Calculated properties

HSE06 run on interstitial O near the interface of SiO2 on 4H-SiC(11-20), 1.1 Å into the 4H-SiC from interface 2, bonded to 2 Si at charge 0, bonded to 2 Si at charge -2, Fermi level at the VBM of 4H-SiC, against O2 molecules (remark: one site in one model; its rebonding leaves an atom further out short of a bond; its depth differs with its charge; not checked against measurements) finished: ΔH_f (q = -1) = 2.30 eV
rev-vdW-DF2 run on BH2 adsorbed on the Rh(100) surface (remark: this method missed its lab check) finished: E_form using BH3 gas and H2 gas as references = -2.79 eV
RPBE//rev-vdW-DF2 run on adsorbed AlH(acac) on the mixed Al/Ru-terminated RuAl(110) surface, acac: acetylacetonate (remark: the same calculation in rev-vdW-DF2 missed its lab check) finished: energy of formation from Al(s), CH4(g), H2O(g) and H2(g) = 3.02 eV
r²SCAN+rVV10//rev-vdW-DF2 run on Al(CH3) adsorbed on Al/Ni-terminated NiAl(110) precovered with 5.3 Al(CH3) per nm², supercell area of 0.94 nm² (remark: the same calculation in rev-vdW-DF2 missed its lab check on clean surfaces) finished: formation energy, ΔE_form, using solid Al, CH4 gas and H2 gas as references = -0.41 eV, change in adsorption energy relative to the clean surface (positive = weaker binding) = -0.02 eV
r²SCAN+rVV10//rev-vdW-DF2 run on CH3C(O)CHC(CH2)O adsorbed on the Ir(100) surface (remark: the same calculation in rev-vdW-DF2 missed its lab check) finished: formation energy E_f with respect to gaseous CH4, H2O and H2 = 3.88 eV
rev-vdW-DF2 run on Al(C2H5)3Cl on the Al/Cu-terminated η2-CuAl(001) surface, with a the longest and b the shortest cell axis (remark: this method missed its lab check) finished: energy of formation from Al(s), CH4(g), HCl(g) and H2(g) = 1.30 eV
r²SCAN+rVV10//rev-vdW-DF2 run on SiH3SiH2 adsorbed on Ni/Si-terminated NiSi(111) precovered with 7.8 Ni per nm², 1.16 nm² cell (remark: the same calculation in rev-vdW-DF2 missed its lab check on clean surfaces; an adsorbate has partly split; an adsorbed state may be short-lived) finished: E_form using SiH4 gas and H2 gas as references = -3.21 eV, change in adsorption energy relative to the clean surface (positive = weaker binding) = -2.14 eV
r²SCAN+rVV10//rev-vdW-DF2 run on OOH on Ru(0001) with 3.1 Me-amd nm⁻² preadsorbed, 1.59 nm² cell, Me-amd: N,N'-dimethylacetamidinate (remark: the same calculation in rev-vdW-DF2 missed its lab check on clean surfaces; an adsorbed state may be short-lived) finished: E_form using H2O gas and H2 gas as references = 3.02 eV
rev-vdW-DF2 run on SiH2SiH2 on δ-Ni2Si(100) in the b < a < c setting, Ni-terminated, precovered with Si (13.4 nm⁻²), supercell area of 1.05 nm² (remark: this method missed its lab check on clean surfaces; the surface itself rearranges) finished: E_form using SiH4 gas and H2 gas as references = -0.99 eV, change in adsorption energy relative to the clean surface (positive = weaker binding) = 1.52 eV